DFT results

Compound, Space group, System, Method, Remark, log₁₀ solubility of P (P/host atomic ratio) at 100 °C, log₁₀ solubility of P (P/host atomic ratio) at 400 °C, log₁₀ solubility of P (P/host atomic ratio) at 800 °C
PtAl2 (platinum dialuminide), "Fm-3m, No. 225", "P_i defect, P on the Pt site with the host atom pushed off it, p(PH3) = p(H2) = 1 bar, assuming no compound formation", r²SCAN, "not checked against measurements; the lowest interstitial has a host atom off its site, which may take a high barrier to reach; in the undisturbed crystal it would dissolve less, bind to vacancies much more strongly and perhaps move faster; beyond the dilute limit, so only a formal value", 1.6, 1.5, 1.7
TaC (tantalum carbide), "Fm-3m, No. 225", "P_i defect, P on the C site with the host atom pushed off it, p(PH3) = p(H2) = 1 bar, assuming no compound formation", RPBE on rescaled r2SCAN geometries, "not checked against measurements; the small cell strains the interstitial, raising its energy", -92.9, -50.9, -31.2
TaN (tantalum nitride), "P-6m2, No. 187", "P_i defect, P on the N site with the host atom pushed off it, p(P2) = 1 bar, assuming no compound formation", r²SCAN, "not checked against measurements; the small cell strains the interstitial, raising its energy", -90.5, -52.3, -34.5